When XeF2 on fluorinated rutile SnO2(110) (4.7 terminal F and 4.7 bridging F per nm²) (coverage 0.78 × 10¹⁴ cm⁻², molecular state) is calculated with r²SCAN+rVV10, the smallest interatomic distance between non-bonded adsorbate F and surface Sn atoms is 2.98 Å and the maximum adsorption-induced Xe–F bond length change is 0.035 Å.